formula	space group	system	theory	remark	result
N(CH3)2 ligand loss from Al(N(CH3)2)Cl* to give AlCl* and N(CH3)2* on the Al-terminated (110) surface of Al3Ta	-	-	harmonic transition-state theory on RPBE//rev-vdW-DF2	-	log10 of the forward rate coefficient in s⁻¹ at 200 °C 2.2; log10 of the forward rate coefficient in s⁻¹ at 300 °C 4.1; log10 of the forward rate coefficient in s⁻¹ at 400 °C 5.5; log10 k_b (s⁻¹ per site, unit coverages) at 300 °C 9.1
an isolated pair of neutral He and Lu atoms	-	lowest electronic state found, relative to the separate atoms	scalar-relativistic ωB97M-V	not checked against measurements	E_int at R = 0.8 Å 52.26 eV; E_int at R = 0.9 Å 34.39 eV; E_int at R = 1 Å 23.00 eV; E_int at R = 1.1 Å 15.43 eV; E_int at R = 1.2 Å 10.33 eV; E_int at R = 1.3 Å 6.896 eV
anatase TiO2	I41/amd	F on O's site next to Mg on Ti's site, in its lowest form at each charge	r²SCAN	not checked against measurements	relaxation volume at charge -1, Fermi level at the top of the valence band 3.2 Å³; ΔV_rel (q = -1, E_F = E_C) 3.8 Å³; sensitivity of the defect formation energy to biaxial tensile strain in the (001) plane, charge state -1, electron chemical potential at the VBM -130 meV/%; strain derivative of the defect formation energy for uniaxial stress along [100] (tensile strain positive), charge state -1, E_F at the VBM, minimum over defect orientations -71 meV/%; formation energy change per unit tensile strain under [100] uniaxial stress, highest value over orientations, q = -1, E_F at the valence band maximum -34 meV/%
tetragonal Al2Hf3	P4_2/mnm, no. 136	-	optB88-vdW//rev-vdW-DF2	-	ΔE_f -0.32 eV per atom
gas-phase SnCl⁺ production via e⁻ + SnCl(OH) → SnCl⁺ + OH + 2e⁻	-	-	CCSD(T)//ωB97X-D3(BJ)	not checked against measurements	0 K thermochemical threshold energy 11.20 eV
a stack of MoSe2, WSe2 and WSe2 (bottom to top) in AbA CaC AbA stacking	-	sites lettered from the bottom, anions in capitals, strained to a common lattice	r2SCAN+rVV10	not checked against measurements	fraction of the CBM state localized on layer 2 from the bottom 0.00 %; fraction of the CBM state localized on layer 3 from the bottom 0.00 %
SiO2(101) (α-cristobalite, single SiOH: 4.9 nm⁻²)	-	C atom (in C5MoO5; bonded to O and Mo; C-O 1.15 Å, C-Mo 2.04 Å; one of 4 alike) of the adsorbed product of the step Mo(CO)6 → Mo(CO)5* + CO, coverage 0.61 × 10¹⁴ cm⁻²	r2SCAN on r2SCAN+rVV10 geometries	the product may have lower forms	C Bader charge (ground state) 0.87 e; final-state partial charge on C from Bader analysis, including the charge of the core hole 0.33 e; number of electrons gained by the adsorbate on core-hole formation from Bader analysis, which overestimates the charge transfer 0.08
MoF3 adsorbate on Mo(111)	-	-	RPBE//rev-vdW-DF2	the same calculation in rev-vdW-DF2 missed its lab check on binding energies	Gibbs free energy change on adsorption (harmonic) at 200 °C and 10 Pa -3.51 eV; Gibbs free energy change on adsorption (harmonic) at 300 °C and 10 Pa -3.23 eV; Gibbs free energy change on adsorption (harmonic) at 400 °C and 10 Pa -2.94 eV
2-atom Au cluster on the clean buckled-dimer Si(100)-p(2×2) surface	-	unreacted with the surface	r2SCAN+rVV10	this method missed its lab check; may include a change of the surface itself; a much lower form may have been missed; the heaped form may be barely stable, or a saddle	energy of the heaped or upright form less the flat-lying form 2.67 eV
SiIN(C(CH3)(NCH(CH3)2))(CH(CH3)2)(ad) on the (100) face of CoSi ending in a mixed Co–Si layer	-	-	rev-vdW-DF2	-	r_max(C–N), adsorbate-internal bonds 1.49 Å; d_N–Si of the adsorbed species 1.82 Å; d_Si–I of the adsorbed species 2.71 Å
hexagonal Y5Ge3C	P6_3/mcm, no. 193	r2SCAN lattice parameters and atomic positions	LAK + Boltzmann transport with a constant mean free path	the same calculation in r2SCAN missed its lab check; so anisotropic that a polycrystal's value can lie far from the mean	ordinary Hall coefficient R_0 at 295 K in a weak field parallel to a (negative for electron-like carriers) 9.39 ×10⁻¹⁰ m³/C; low-field ordinary R_H (295 K, H ∥ c) -35.0 ×10⁻¹⁰ m³/C; low-field ordinary Hall constant at 295 K, averaged over field directions (positive if hole-like) -5.42 ×10⁻¹⁰ m³/C
Si2ON2	Cmc21	C on Si's site, with the pure elements as reservoirs	rev-vdW-DF2 with HSE06 band edges	not checked against measurements	E_form (E_F at midgap) 5.47 eV; ground-state defect charge for E_F − E_V = E_g/2 0.00 e
amorphous Si40C44H60 (SiC:H, [H] = 42 at.%)	-	reaction Si-C + NH3 → Si-NH2 + H-C of one molecule with one Si-C bond, at one 1.88 Å bond picked as typical, with the attacked Si bonded to 4 C, and the leaving C to 2 H and 2 Si at angles of 107°, 108° and 111° to the bond, with the molecule beside it, before it reacts	r2SCAN+rVV10	the glass is a bond-switching model	interatomic distance from the attacked Si center to the leaving-group C 1.88 Å; distance of the molecule's nitrogen atom from the attacked silicon atom 5.02 Å; d(N_molecule–H_transferred) 1.02 Å; distance between the leaving-group carbon and the transferring hydrogen 3.09 Å
2H-MoSe2	P63/mmc	H on Se's site	r2SCAN+rVV10 with HSE06 band edges	this method missed its lab check	highest stable defect charge state 1 e; lower end of the stable charge-state range -1 e
neutral complex [Mn(OH)2(H2O)3] in water	-	distorted trigonal bipyramidal, sextet	ωB97M-V/SMD//B3LYP-D4 with no outer waters	-	highest occupied orbital eigenvalue ε_H -8.433 eV; LUMO level (possibly a diffuse orbital) 0.560 eV; continuum solvation energy -178.7 kJ mol⁻¹; total dipole moment 5.99 D
orthorhombic CoW2B2	Immm, no. 71	(011) single crystal, transport along [100], fully diffuse surface scattering (p = 0)	r2SCAN + a Boltzmann size-effect model	not checked against measurements; its bulk resistivity comes from a calculation that missed its lab check	resistivity at 295 K for a film thickness of 5 nm 29.2 uOhm cm; resistivity at 295 K for a film thickness of 10 nm 23.5 uOhm cm; resistivity at 295 K for a film thickness of 20 nm 20.7 uOhm cm